{"formula": "aqueous cleavage of the Ge-Si bond of GeH-Si at a corner of a ten-atom cage cut from silicon and capped with H, as on a (111) face, with Si elsewhere (a cluster model of SiGe) by F⁻", "case": "with 3 extra water molecules treated explicitly, 1 mol L⁻¹ etchant, direct pathway involving no adduct", "xc": "LC-ωPBE-D3(BJ)/SMD//B3LYP-D4", "remark": "this method missed its lab check", "free energy of the pre-reaction complex with respect to the isolated reactants at 25 °C [kJ mol⁻¹]": 32.2, "Gibbs energy of the first transition state relative to the separated reactants (Ge-F forms, Ge-O forms and Ge-Si breaks, 25 °C) [kJ/mol]": 189.9, "G_rel of the intermediate after bond scission and attachment of a new group to the center (25 °C, reference: separated reactants) [kJ mol⁻¹]": 180.9, "free energy of the hydrogen-transfer transition state TS2 with respect to the isolated reactants at 25 °C [kJ mol⁻¹]": 188.5, "Gibbs energy ΔG of the post-reactive complex relative to the reactants at infinite separation (25 °C) [kJ mol⁻¹]": 86.1}
{"formula": "aqueous cleavage of the Sn-O bond of Sn(CH3)(OH)2-OSn(OH)2CH3 (a cluster model of a tin-oxo resist) by H2PO4⁻", "case": "plus 3 explicit H2O, etchant conc. 1 M, route beginning with attachment of the incoming group to the metal", "xc": "ωB97M-V/SMD//B3LYP-D4", "remark": "this method missed its lab check; includes the metal's uptake of water; the metal may hold too few waters; forms with a further bridge, which can be much lower, were left out", "free energy of the pre-reaction complex with respect to the isolated reactants at 25 °C [kJ mol⁻¹]": -13.8, "Gibbs free energy at 25 °C of intermediate Int1 (after the metal binds a new ligand other than water, before bond cleavage) referenced to the infinitely separated reactants [kJ mol⁻¹]": -43.8, "relative free energy of the bond-intact second intermediate bearing a new non-aqua ligand on the metal (25 °C, sum of isolated reactants set to zero) [kJ mol⁻¹]": -26.0, "G(TS3, Sn-O breaking) − ΣG(isolated reactants) at 25 °C [kJ mol⁻¹]": -5.1, "Gibbs energy ΔG of the post-reactive complex relative to the reactants at infinite separation (25 °C) [kJ mol⁻¹]": -8.7}
{"formula": "HF2⁻-mediated Si–O bond scission in the SiO2 model cluster Si(OSiH3)(OH)2-OH in water", "case": "3 added explicit waters, c(etchant) = 1 mol/L, along the associative path", "xc": "ωB97M-V/C-PCM//B3LYP-D4", "remark": "this method missed its lab check", "free energy of the pre-reaction complex with respect to the isolated reactants at 25 °C [kJ mol⁻¹]": 3.0, "G(TS1) − G(separated reactants) for Si–F bond formation with H transfer at 25 °C [kJ mol⁻¹]": 47.9, "G_rel of the 1st intermediate (adduct, T = 25 °C, referenced to separated reactants) [kJ mol⁻¹]": 28.9, "G(TS2, 2 H transfers) − G(separated reactants) at 25 °C [kJ mol⁻¹]": 40.0, "free energy of intermediate 2 (an adduct) with respect to the isolated reactants at 25 °C [kJ mol⁻¹]": 24.6, "G(TS3, Si-O breaking) − ΣG(isolated reactants) at 25 °C [kJ mol⁻¹]": 29.1}
{"formula": "H2O2-induced oxidation in water of the Ge–Si linkage in a GeH(GeH3)2–SiH3 cluster representing SiGe", "case": "3 additional explicit water molecules, 1 M etchant, stepwise oxidation", "xc": "LC-ωPBE-D3(BJ)/SMD//B3LYP-D4", "remark": "this method missed its lab check", "free energy of the pre-reaction complex with respect to the isolated reactants at 25 °C [kJ mol⁻¹]": 26.9, "G_rel of the 1st TS (Si–O formation with 2-fold H transfer, 25 °C, separated reactants as reference) [kJ mol⁻¹]": 108.5, "Gibbs energy change on forming the intermediate (bond not yet broken) from the isolated reactants at 25 °C [kJ mol⁻¹]": 102.5, "Gibbs energy of the second transition state relative to the separated reactants (Ge-O forms, Ge-Si breaks, O-O breaks and 2 H transfers, 25 °C) [kJ/mol]": 151.1, "Gibbs energy ΔG of the post-reactive complex relative to the reactants at infinite separation (25 °C) [kJ mol⁻¹]": -387.0}
{"formula": "aqueous cleavage of the Si-O bond of Si(OH)-O at a corner of the prism Si6O9, on the edge between its two triangles, whose other corners bear H (a cluster model of SiO2) by F⁻", "case": "3 added explicit waters, c(etchant) = 1 mol/L, along the associative path", "xc": "PBE0-D3(BJ)/SMD//B3LYP-D4", "remark": "this method missed its lab check", "free energy of the pre-reaction complex with respect to the isolated reactants at 25 °C [kJ mol⁻¹]": 11.5, "first transition-state free energy referenced to the reactants at infinite separation (silicon–fluorine bond formation, 25 °C) [kJ mol⁻¹]": 44.2, "free energy of the adduct intermediate relative to the isolated reactants at 25 °C [kJ mol⁻¹]": 19.1, "ΔG of TS2 vs. separated reactants (Si–O cleavage, 25 °C) [kJ mol⁻¹]": 63.4, "Gibbs energy ΔG of the post-reactive complex relative to the reactants at infinite separation (25 °C) [kJ mol⁻¹]": 13.0}
{"formula": "OH⁻-mediated Al–O bond scission in the Al2O3 model cluster Al(OH)2(H2O)-OAl(OH)2(H2O) in water", "case": "hydrolysis reaction, 3 additional explicit waters, etchant concentration 1 mol/L", "xc": "ωB97M-V/C-PCM//B3LYP-D4", "remark": "this method missed its lab check; includes the metal's uptake of water; the metal may hold too few waters; forms with a further bridge, which can be much lower, were left out", "free energy of the pre-reaction complex with respect to the isolated reactants at 25 °C [kJ mol⁻¹]": -81.8, "free energy barrier to Al–O bond breaking measured from the isolated reactants at 25 °C [kJ mol⁻¹]": -54.9, "Gibbs energy ΔG of the post-reactive complex relative to the reactants at infinite separation (25 °C) [kJ mol⁻¹]": -65.8}
{"formula": "aqueous SiH2(OH)-Ge(SiH3)3 + HF reaction (Si–Ge cleavage, SiGe cluster model)", "case": "3 added explicit waters, c(etchant) = 1 mol/L, along the associative path", "xc": "PBE0-D3(BJ)/SMD//B3LYP-D4", "remark": "this method missed its lab check", "free energy of the pre-reaction complex with respect to the isolated reactants at 25 °C [kJ mol⁻¹]": 14.6, "G_rel of the 1st TS (Si–F formation with 2-fold H transfer, 25 °C, separated reactants as reference) [kJ mol⁻¹]": 54.2, "G_rel of the 1st intermediate (adduct, T = 25 °C, referenced to separated reactants) [kJ mol⁻¹]": 43.0, "Gibbs free energy of the second intermediate (bond cleaved, new group on the central atom) relative to the separated reactants at 25 °C [kJ mol⁻¹]": 30.0, "TS3 free energy referenced to the free reactants (H transfer, 25 °C) [kJ mol⁻¹]": 31.8, "Gibbs energy ΔG of the post-reactive complex relative to the reactants at infinite separation (25 °C) [kJ mol⁻¹]": -51.9}
{"formula": "Si-H scission by HF2⁻ (aq., Si(OSiH3)3-H cluster for native Si oxide)", "case": "3 added explicit waters, c(etchant) = 1 mol/L, along the associative path", "xc": "ωB97M-V/SMD//B3LYP-D4", "remark": "this method missed its lab check", "free energy of the pre-reaction complex with respect to the isolated reactants at 25 °C [kJ mol⁻¹]": 37.2, "Gibbs energy of the first transition state relative to the separated reactants (Si-F forms and Si-O forms, 25 °C) [kJ/mol]": 77.9, "G_rel of the 1st intermediate (adduct, T = 25 °C, referenced to separated reactants) [kJ mol⁻¹]": 67.2, "free energy of intermediate 2 (an adduct) with respect to the isolated reactants at 25 °C [kJ mol⁻¹]": 35.1, "Gibbs energy of the third transition state relative to the separated reactants (Si-H breaks and H transfer, 25 °C) [kJ/mol]": 78.2, "Gibbs energy ΔG of the post-reactive complex relative to the reactants at infinite separation (25 °C) [kJ mol⁻¹]": -85.6}
{"formula": "OH⁻-mediated Si–Ge bond scission in the SiGe model cluster SiH3-GeH3 in water", "case": "3 added explicit waters, c(etchant) = 1 mol/L, along the associative path", "xc": "DLPNO-CCSD(T)/CBS//B3LYP-D4 plus ωB97M-V/SMD solvation", "remark": "this method missed its lab check", "free energy of the pre-reaction complex with respect to the isolated reactants at 25 °C [kJ mol⁻¹]": 33.2, "first transition-state free energy referenced to the reactants at infinite separation (silicon–oxygen bond formation, 25 °C) [kJ mol⁻¹]": 58.2, "G_rel of the 1st intermediate (adduct, T = 25 °C, referenced to separated reactants) [kJ mol⁻¹]": 20.0, "Gibbs free energy of the second intermediate (bond cleaved, new group on the central atom) relative to the separated reactants at 25 °C [kJ mol⁻¹]": 7.3, "TS3 free energy referenced to the free reactants (H transfer, 25 °C) [kJ mol⁻¹]": 15.0, "Gibbs energy ΔG of the post-reactive complex relative to the reactants at infinite separation (25 °C) [kJ mol⁻¹]": -66.6}
{"formula": "H2O2-mediated Ge–O bond scission in the GeO2 model cluster Ge(OH)3-OGe(OH)3 in water without cleavage of the etchant's O–O bond", "case": "3 added explicit waters, c(etchant) = 1 mol/L, along the associative path", "xc": "PBE0-D3(BJ)/SMD//B3LYP-D4", "remark": "this method missed its lab check", "free energy of the pre-reaction complex with respect to the isolated reactants at 25 °C [kJ mol⁻¹]": 6.2, "G_rel of the 1st intermediate (adduct, T = 25 °C, referenced to separated reactants) [kJ mol⁻¹]": 43.8, "free energy of intermediate 2 (an adduct) with respect to the isolated reactants at 25 °C [kJ mol⁻¹]": 42.6, "G(TS3, Ge-O breaking) − ΣG(isolated reactants) at 25 °C [kJ mol⁻¹]": 47.7, "Gibbs energy ΔG of the post-reactive complex relative to the reactants at infinite separation (25 °C) [kJ mol⁻¹]": 28.7}
{"formula": "the aqueous cleavage of the Si-O bond of Si(OH)3-OHf(OH)3 (a cluster model of a silicate of Hf) by HF with H3O⁺", "case": "3 further explicit waters, etchant at 1 mol/L, its parts already together, associative path", "xc": "r2SCAN-D4/SMD//B3LYP-D4", "remark": "this method missed its lab check; includes the metal's uptake of water; the metal may hold too few waters; forms with a further bridge, which can be much lower, were left out", "free energy of the pre-reaction complex with respect to the isolated reactants at 25 °C [kJ mol⁻¹]": -86.2, "G_rel of the 1st intermediate (adduct, T = 25 °C, referenced to separated reactants) [kJ mol⁻¹]": -59.8, "G(TS2, 2 H transfers) − G(separated reactants) at 25 °C [kJ mol⁻¹]": -30.2, "free energy of intermediate 2 (an adduct) with respect to the isolated reactants at 25 °C [kJ mol⁻¹]": -62.5, "G(TS3, Si-O breaking) − ΣG(isolated reactants) at 25 °C [kJ mol⁻¹]": -38.0, "Gibbs energy ΔG of the post-reactive complex relative to the reactants at infinite separation (25 °C) [kJ mol⁻¹]": -67.4}
{"formula": "OH⁻-mediated Si–N bond scission in the SiCN model cluster Si(CH3)2(NH2)-NHSiH3 in water", "case": "3 added explicit waters, c(etchant) = 1 mol/L, along the associative path", "xc": "LC-ωPBE-D3(BJ)/SMD//B3LYP-D4", "remark": "this method missed its lab check", "free energy of the pre-reaction complex with respect to the isolated reactants at 25 °C [kJ mol⁻¹]": 35.7, "first transition-state free energy referenced to the reactants at infinite separation (silicon–oxygen bond formation, 25 °C) [kJ mol⁻¹]": 78.4, "free energy of the adduct intermediate relative to the isolated reactants at 25 °C [kJ mol⁻¹]": 74.0, "G(TS2) − G(separated reactants) for Si–N bond breaking with H transfer at 25 °C [kJ mol⁻¹]": 90.2, "Gibbs energy ΔG of the post-reactive complex relative to the reactants at infinite separation (25 °C) [kJ mol⁻¹]": -6.4}
{"formula": "HF2⁻-mediated Ti–O bond scission in the TiO2 model cluster Ti(OH)2F-OTi(OH)3 in water", "case": "plus 3 explicit H2O, etchant conc. 1 M, route beginning with attachment of the incoming group to the metal", "xc": "r2SCAN-D4/SMD//B3LYP-D4", "remark": "this method missed its lab check; includes the metal's uptake of water; the metal may hold too few waters; forms with a further bridge, which can be much lower, were left out", "free energy of the pre-reaction complex with respect to the isolated reactants at 25 °C [kJ mol⁻¹]": -12.3, "G(TS1) − G(separated reactants) for Ti–F bond formation with H transfer at 25 °C [kJ mol⁻¹]": 2.0, "Gibbs free energy at 25 °C of intermediate Int1 (after the metal binds a new ligand other than water, before bond cleavage) referenced to the infinitely separated reactants [kJ mol⁻¹]": -50.4, "Gibbs free energy of TS2 (Ti–F bond formation) relative to the separated reactants at 25 °C [kJ mol⁻¹]": -27.1, "relative free energy of the bond-intact second intermediate bearing a new non-aqua ligand on the metal (25 °C, sum of isolated reactants set to zero) [kJ mol⁻¹]": -75.3, "G(TS3, Ti-O breaking) − ΣG(isolated reactants) at 25 °C [kJ mol⁻¹]": -20.1}
{"formula": "HF2⁻-mediated Ge–O bond scission in the SiGe model cluster GeH2(SiH3)-OH in water", "case": "3 added explicit waters, c(etchant) = 1 mol/L, along the associative path", "xc": "ωB97M-V/C-PCM//B3LYP-D4", "remark": "this method missed its lab check", "free energy of the pre-reaction complex with respect to the isolated reactants at 25 °C [kJ mol⁻¹]": 23.6, "G_rel of the 1st intermediate (adduct, T = 25 °C, referenced to separated reactants) [kJ mol⁻¹]": 34.1, "G(TS2, 2 H transfers) − G(separated reactants) at 25 °C [kJ mol⁻¹]": 50.3, "free energy of intermediate 2 (an adduct) with respect to the isolated reactants at 25 °C [kJ mol⁻¹]": 23.1, "Gibbs energy ΔG of the post-reactive complex relative to the reactants at infinite separation (25 °C) [kJ mol⁻¹]": 8.6}
{"formula": "HF2⁻-mediated cleavage of the Si–O bond of Si(OH)2-O in cyclic Si(OH)2O(SiH2O), a molecular model of strained SiO2, in water", "case": "3 added explicit waters, c(etchant) = 1 mol/L, along the associative path", "xc": "r2SCAN-D4/SMD//B3LYP-D4", "remark": "this method missed its lab check", "free energy of the pre-reaction complex with respect to the isolated reactants at 25 °C [kJ mol⁻¹]": -0.7, "G(TS1) − G(separated reactants) for Si–F bond formation with H transfer at 25 °C [kJ mol⁻¹]": 11.3, "free energy of the adduct intermediate relative to the isolated reactants at 25 °C [kJ mol⁻¹]": -38.2, "G(TS2) − G(separated reactants) for Si–O bond breaking with H transfer at 25 °C [kJ mol⁻¹]": -37.4, "Gibbs energy ΔG of the post-reactive complex relative to the reactants at infinite separation (25 °C) [kJ mol⁻¹]": -113.0}
{"formula": "aqueous Si(OSiH3)(OH)2-OSiH3 + HF reaction (Si–O cleavage, SiO2 cluster model)", "case": "2 added explicit waters, c(etchant) = 1 mol/L, along the associative path", "xc": "LC-ωPBE-D3(BJ)/SMD//B3LYP-D4", "remark": "this method missed its lab check", "free energy of the pre-reaction complex with respect to the isolated reactants at 25 °C [kJ mol⁻¹]": 24.4, "G_rel of the 1st TS (Si–F formation with 2-fold H transfer, 25 °C, separated reactants as reference) [kJ mol⁻¹]": 70.3, "G_rel of the 1st intermediate (adduct, T = 25 °C, referenced to separated reactants) [kJ mol⁻¹]": 52.5, "free energy of intermediate 2 (an adduct) with respect to the isolated reactants at 25 °C [kJ mol⁻¹]": 46.7, "G(TS3, Si-O breaking) − ΣG(isolated reactants) at 25 °C [kJ mol⁻¹]": 51.6, "Gibbs energy ΔG of the post-reactive complex relative to the reactants at infinite separation (25 °C) [kJ mol⁻¹]": 19.5}